* RuO2 in P42/mnm, He migration by the interstitial mechanism, at the highest saddle for diffusion in three dimensions, He next to 4 O and 3 Ru: DFT (r2SCAN) (remark: run without spin, though r2SCAN would give the crystal moments) shortest helium-oxygen distance 1.81 Å, shortest helium-ruthenium distance 1.99 Å, He offset from the nearest ideal O position 1.68 Å, jump length λ of the helium atom 3.17 Å